Formula & Symmetry & Functional & ΔE_f [eV atom⁻¹] \\
\hline
MgP2Sc2 & P4/mbm, no. 127 & r²SCAN & -1.23 \\
Cr4RhV5 & P4/mmm, no. 123 & r²SCAN & -0.10 \\
AuBa2Ge4Pt3 & P-4m2, no. 115 & r²SCAN & -0.73 \\
Ga2OSc6 & Fm-3m, no. 225 & r²SCAN & -1.04 \\
Cl5GeY & C2/c, no. 15 & r²SCAN+rVV10 & -1.86 \\
Cs9Tl4O3 & I23 & r²SCAN & -0.71 \\
KLuPo2 & P6_3/mmc, no. 194 & r²SCAN+rVV10 & -1.27 \\
Ag3Ca2Sn4 & Fmmm, no. 69 & r²SCAN & -0.25 \\
I6LiPb2Rb & R3, no. 146 & r²SCAN+rVV10 & -1.01 \\
BiBr2I4Tl3 & C2, no. 5 & r²SCAN+rVV10 & -0.69 \\
Ge2LaPt & Cmcm, no. 63 & r²SCAN & -1.01 \\
Cu3Ti4Zn2 & C2/m, no. 12 & r²SCAN & -0.13 \\
Au(AsF6)F & Imma & r²SCAN & -1.82 \\
NiCoSe4 & P2/m & r²SCAN+rVV10 & -0.34 \\
NaNpF6 & Fm-3m & r²SCAN & -3.49 \\
MgAlTiS4 & Imma & r²SCAN & -1.46 \\